DFT results

PBE predicts that monoclinic ordered Ge0.5Si0.5O2 (P21) (-3.6% biaxial (100) strain at constant perpendicular cell length) (remark: doubtful) has an avg. NN distance r_NN of 1.685 Å, a minimum first-shell coordination distance d_min of Ge of 1.767 Å and a longest Ge bond length in the first coordination shell of 1.780 Å.

PBE0@PBE gives Si2N2O (Cmc21) (-4.5% biaxial strain in the (010) plane) a theoretical minimum direct band gap of 8.028 eV.

revPBE gives monoclinic HfMgO3 (C2/m) (with the lattice vectors of MgTiO3) a theoretical minimum direct band gap of 4.195 eV.

PET-OMat-S (machine-learned potential) predicts that tetragonal AlSc2YN4 (I-4m2) ((001) in-plane biaxial strain of -0.75%) has a V/N of 11.7 Å3/atom.